Calculations on a neutral Mg-on-Li antisite (Mg_Li) (site 1 of 2) in Li2MgRuO4 [#10] (32 atoms per supercell) with r²SCAN yield a mean radial shift ⟨Δr⟩ of the defect's first neighbours (negative if inward) of -0.065 Å and a largest displacement of a host atom of 0.081 Å. Calculations on the Hf2CuIn(100) surface [#139] (6.6-Å-thick slab) with HSE06 yield a near-Fermi-level density of states (DOS, window half-width ≈ 0.2 eV) of 0.835 states/eV per atom. With HSE12, we obtain for InGaAlAsSb2 [P1] an E_onset (α = 10 μm⁻¹) of 2.289 eV, a reflectance at 589 nm of 35.86 %, an index of refraction n for 589 nm light of 3.964, an imaginary refractive index (589 nm) of 0.281, an index of refraction n for 193 nm light of 1.203 and an imaginary refractive index (193 nm) of 2.649. Calculations on CaInClBr2 [#63] with PBEsol (remark: without LO-TO splitting) yield a top zone-centre optical mode of 240 cm-1.